Calculated properties

With harmonic transition-state theory on RPBE//rev-vdW-DF2, we obtain for the reaction Al(CH3)3* → Al(CH3)2* + CH3* on Al-terminated RuAl(100) precovered with 1.9 chd per nm² (1.61 nm² cell, chd: 1,3-cyclohexadiene) a base-10 logarithm of the forward reaction rate constant in s⁻¹ at 200 °C of 4.8, a base-10 logarithm of the forward reaction rate constant in s⁻¹ at 300 °C of 6.3, a base-10 logarithm of the forward reaction rate constant in s⁻¹ at 400 °C of 7.3 and a log10 of the unblocked reaction probability per gas-surface encounter at 300 °C (no blocking by the layer) of -11.5.
With harmonic transition-state theory on r2SCAN+rVV10//rev-vdW-DF2, we obtain for the elementary step *SiF3I → *SiF2I + *F on the Ni/Si-terminated (010) facet of NiSi in the cell setting with b < a < c (remark: the same calculation in rev-vdW-DF2 missed its lab check on barriers; the path may rise further; only an estimate, as no saddle converged) a base-10 logarithm of the forward reaction rate constant in s⁻¹ at 200 °C of 9.2, a base-10 logarithm of the forward reaction rate constant in s⁻¹ at 300 °C of 9.7, a base-10 logarithm of the forward reaction rate constant in s⁻¹ at 400 °C of 10.0, a log10 of the reverse reaction rate per site in s⁻¹ at unit coverages and 300 °C of -0.6 and a log10 of the reactive sticking coefficient at 300 °C of -2.7.
Calculations on the reaction MoBr4* + H* → MoBr3* + HBr* on Mo/Si-terminated tetragonal MoSi2(110) with harmonic transition-state theory on rev-vdW-DF2 (remark: this method missed its lab check on barriers; the saddle is only one stage's, and another may be higher; DFT didn't follow the whole path; the saddle is mainly another motion than the bond's breaking) yield a log10 k_fwd (s⁻¹ per site, unit coverages) at 200 °C of -8.1, a log10 k_fwd (s⁻¹ per site, unit coverages) at 300 °C of -4.3, a log10 k_fwd (s⁻¹ per site, unit coverages) at 400 °C of -1.7 and a log10 of the reverse reaction rate per site in s⁻¹ at unit coverages and 300 °C of 9.1.
Calculations on the reaction CH2CHC* → CHCHC* + H* on Si/Ti-terminated Ti5Si3(0001) with harmonic transition-state theory on rev-vdW-DF2 (remark: this method missed its lab check on barriers; the program warned about an electronic state) yield a base-10 logarithm of the forward reaction rate constant in s⁻¹ at 200 °C of 6.2, a base-10 logarithm of the forward reaction rate constant in s⁻¹ at 300 °C of 7.4, a base-10 logarithm of the forward reaction rate constant in s⁻¹ at 400 °C of 8.2 and a log10 of the reverse reaction rate per site in s⁻¹ at unit coverages and 300 °C of -4.8.
With harmonic transition-state theory on r2SCAN+rVV10//rev-vdW-DF2, we obtain for the reaction Ir(EtCp)(CO)2* → Ir(cyclo[C(CHCH3)CHCHCHCH])(CO)2* + H* on Ir(111) precovered with 5.6 CO per nm² (lateral cell area: 1.61 nm²) (remark: the same calculation in rev-vdW-DF2 missed its lab check on clean surfaces' barriers; may be too fast, as any rise to the separated fragments isn't counted) a base-10 logarithm of the forward reaction rate constant in s⁻¹ at 200 °C of 7.1, a base-10 logarithm of the forward reaction rate constant in s⁻¹ at 300 °C of 8.1 and a base-10 logarithm of the forward reaction rate constant in s⁻¹ at 400 °C of 8.7.
With harmonic transition-state theory on rev-vdW-DF2, we obtain for the fragmentation SiFN(CH3)2(a) → N(CH3)2(a) + SiF(a) on (210)-oriented HfSi with silicon termination (axis convention b < c < a) (remark: this method missed its lab check on barriers; the saddle has no imaginary mode on a rigid slab) a base-10 logarithm of the forward reaction rate constant in s⁻¹ at 200 °C of 3.1, a base-10 logarithm of the forward reaction rate constant in s⁻¹ at 300 °C of 5.1, a base-10 logarithm of the forward reaction rate constant in s⁻¹ at 400 °C of 6.5 and a log10 of the reverse reaction rate per site in s⁻¹ at unit coverages and 300 °C of 10.5.
With harmonic transition-state theory on RPBE//rev-vdW-DF2, we obtain for the reaction SiHCl3* → SiHCl2* + Cl* on Si-terminated CoSi2(111) precovered with 3.6 CO per nm² (lateral cell area: 1.12 nm²) (remark: the reactant is unbound in this method, so this means little) a base-10 logarithm of the forward reaction rate constant in s⁻¹ at 200 °C of -2.3, a base-10 logarithm of the forward reaction rate constant in s⁻¹ at 300 °C of 0.3 and a base-10 logarithm of the forward reaction rate constant in s⁻¹ at 400 °C of 2.1.
With harmonic transition-state theory on optB88-vdW//rev-vdW-DF2, we obtain for the reaction MoCl4* → MoCl3* + Cl* on Mo(110) precovered with 10.7 CO per nm² (1.12 nm² cell) (remark: the same calculation in rev-vdW-DF2 missed its lab check on clean surfaces' barriers; it may split as it lands; a ligand has nearly left the adsorbed molecule; the saddle has no imaginary mode on a rigid slab; may be too fast, as any rise to the separated fragments isn't counted) a base-10 logarithm of the forward reaction rate constant in s⁻¹ at 200 °C of 3.9, a base-10 logarithm of the forward reaction rate constant in s⁻¹ at 300 °C of 5.2 and a base-10 logarithm of the forward reaction rate constant in s⁻¹ at 400 °C of 6.1.